Computed values

substitutional chlorine impurity (Cl_O) in amorphous In-Ga-Zn-O of composition In:Ga:Zn = 4:2:3, at an O site originally bonded to In at 2.07 Å, In at 2.10 Å, In at 2.17 Å, Fermi level at the conduction band minimum, against ½Cl2 and ½O2 | r2SCAN (remark: a learned potential made the glass; not checked against measurements; one site in one model; the ion has left its site, so it's more like an interstitial near a neutral vacancy; in a larger cell the conduction band may take its electrons) | formation energy of the defect in the -1 charge state: 2.74 eV
adsorbed cyclo-CCCHCHCHCH on the (321) surface of molybdenum | optB88-vdW//rev-vdW-DF2 (remark: the same calculation in rev-vdW-DF2 missed its lab check) | energy of formation from CH₄(g) and H₂(g): 4.80 eV